tetragonal Nb2Co2Cu [P4/mbm]; DFT (PBEsol); elastic constant C33 273.4 GPa; elastic constant C44 88.45 GPa; highest zone-centre vibration of the computed cell 318.6 cm⁻¹; Poisson's ratio (Hill average) 0.355; longitudinal speed of sound in a polycrystal 5.778 km/s; transverse speed of sound in a polycrystal 2.737 km/s
MnGe2 [I4/mcm], (101) surface, 13.2 Å film; DFT (PBEsol); net moment 0.51 μB per atom
Ti3AuAl2 [P4/mmm], (110) surface, 4.0 Å film; r2SCAN meta-GGA; surface energy 1.79 J/m²
tetragonal LaCu4P3 [P4/mmm], neutral copper vacancy defect, periodic cell with 32 atoms; r2SCAN meta-GGA; density of states within about 0.4 eV of the Fermi level 0.372 states/eV per atom
tetragonal MoCr8(101) surface [I4/mmm], 8.1 Å slab; v2-sregTM; density of states within about 0.2 eV of the Fermi level 1.025 states/eV per atom
YCo3Ga2 [P6/mmm], La substituting for Y (6-fold site), 1 in 6; HSE06 hybrid DFT; density of states within about 0.4 eV of the Fermi level 0.314 states/eV per atom; spin polarisation near the Fermi level -8.61 %; net spin moment of the cell 26.56 μB; largest spin moment on one atom 2.058 μB
tetragonal In2AsBi [P-4m2], neutral indium antisite on the arsenic site, 32-atom cell, chemical potentials of the pure elements; BEEF-vdW (remark: doubtful: it includes the strain energy of another functional's geometry); defect formation energy 1.26 eV
cubic Mn2CoIn [F-43m]; AM05 (remark: doubtful); density of states within about 0.4 eV of the Fermi level 0.768 states/eV per atom; spin polarisation near the Fermi level 17.44 %; largest spin moment on one atom 3.060 μB
tetragonal Mg2AgInSe4 [I-42m]; optB88-vdW; elastic constant C44 18.66 GPa; Poisson's ratio (Hill average) 0.374; longitudinal speed of sound in a polycrystal 3.860 km/s; transverse speed of sound in a polycrystal 1.731 km/s; elastic Debye temperature 191.7 K
monoclinic Rb2TeBrCl3I2 [Cm]; HSE06 hybrid DFT; hole mass (harmonic mean over directions) 1.468 m_e; energy of mixing from Rb2TeBr4I2 and Rb2TeCl4I2 in the I4/m structure 1.341 meV/atom
monoclinic Au4Ag5In(100) surface [C2/m], 7.2 Å slab; r2SCAN meta-GGA; surface energy 1.06 J/m²
RbUAuTe3 [Cmcm], (110) surface, 8.3 Å film; DFT (PBEsol); surface energy 0.43 J/m²